Computed values

Task: estimate the r²SCAN+rVV10//rev-vdW-DF2 result for an adlayer of atomic Cu on Al/Cu-terminated θ-CuAl2(101) (surface cell area 1.41 nm²) (remark: not checked against measurements).
Answer: adlayer formation energy per adsorbate at 0.7/nm², with bulk Cu as the reference state -0.02 eV

Task: estimate the r²SCAN+rVV10//rev-vdW-DF2 result for surface-bound Al(CH3) on the (100) facet of rhodium (surface cell area 1.16 nm²) (remark: not checked against measurements).
Answer: average formation energy per adsorbed species at 0.9 per square nanometre, referred to solid aluminum and the gases CH4 and H2 -1.86 eV, average formation energy per adsorbed species at 6.9 per square nanometre, referred to solid aluminum and the gases CH4 and H2 -2.07 eV, average formation energy per adsorbed species at 8.6 per square nanometre, referred to solid aluminum and the gases CH4 and H2 -1.92 eV and average formation energy per adsorbed species at 10.3 per square nanometre, referred to solid aluminum and the gases CH4 and H2 -1.68 eV

Q: What does r²SCAN+rVV10//rev-vdW-DF2 give for adsorbed CH3CH(CH2)CH3 on Al/Cu-terminated η2-CuAl(001), axes b < c < a (surface cell area 1.23 nm²) (remark: not checked against measurements)?
A: The E_f per adsorbate at 0.8 nm⁻² (average, referenced to CH4(g) and H2(g)) is 2.00 eV, the E_f per adsorbate at 1.6 nm⁻² (average, referenced to CH4(g) and H2(g)) is 2.01 eV, the E_f per adsorbate at 2.4 nm⁻² (average, referenced to CH4(g) and H2(g)) is 2.04 eV, the E_f per adsorbate at 3.2 nm⁻² (average, referenced to CH4(g) and H2(g)) is 2.06 eV, the E_f per adsorbate at 4.1 nm⁻² (average, referenced to CH4(g) and H2(g)) is 2.15 eV and the E_f per adsorbate at 4.9 nm⁻² (average, referenced to CH4(g) and H2(g)) is 2.42 eV.

Task: estimate the r²SCAN+rVV10//rev-vdW-DF2 result for Al-terminated D023-ZrAl3(110) covered by a NH2 adlayer (surface cell area 1.47 nm²) (remark: not checked against measurements; the surface itself rearranges).
Answer: E_f per adsorbate at 10.2 nm⁻² (average, referenced to NH3(g) and H2(g)) -0.84 eV